With GGA-PBEsol, we obtain for Si$_2$GeC (space group Pm, No. 6) (remark: doubtful: it includes the strain energy of another functional's geometry) a mixing energy relative to SiGe and SiC in the Pm structure of 51.80 meV atom⁻¹.

Calculations on Si$_8$Ge$_7$C (space group Pm, No. 6) with GGA-PBEsol (remark: doubtful: it includes the strain energy of another functional's geometry) yield a mixing energy relative to SiGe and SiC in the Pm structure of 68.67 meV atom⁻¹.